Simulation summary

We ran r²SCAN+rVV10 on the ligand transfer O* + COF2 → O-COF* + F*, which hands F to a top Sn atom (originally bonded to 5 O) on bare rutile SnO2(110) (1.29 nm² cell) (remark: sensitive to the slab's thickness; the saddle covers only a later part of the step) and found that its F-Sn distance at the transition state (a bond that the reaction forms) is 2.53 Å, its C-O distance at the transition state (a bond that the reaction forms) is 1.36 Å, its C-F distance at the transition state (a bond that the reaction breaks) is 1.68 Å and its lower bound on the transition state's imaginary frequency is 295 cm-1.